Simulation summary

* a free-standing (001) film of 2 cation layers cut from tetragonal (P42/nmc) ZrO2, indexed on a 3.6 × 3.6 × 5.2 Å cell, with 2 H2O taken up on each face per 26 Å² cell: PBEsol on r2SCAN+rVV10 geometries (remark: not checked against measurements; it may have no barrier to the lower form; only metastable) energy relative to the bulk monoclinic (P21/c) phase and free H2O at 0 K -16.7 meV per cation